Calculated properties

With DFT-r2SCAN, we obtain for the (10-10) LiRhS2 surface in #164 (6.2 Å thick layer) a calculated smallest valence-to-conduction band gap at the same k-point of 0.459 eV. With DFT-r2SCAN, we obtain for V5Te4 in #87 (remark: doubtful) a density of states N(E) averaged over approximately EF ± 0.4 eV of 0.294 states/eV per atom, a spin polarization P close to the Fermi level of 36.04 % and a largest on-site spin moment of 2.416 μB.